Simulation summary

r2SCAN+rVV10 predicts that a-IGZO (Zn:Ga:In = 79:13:8) (remark: a learned potential made the glass) has an electronic dielectric constant of 4.18 and a static dielectric constant of 12.9.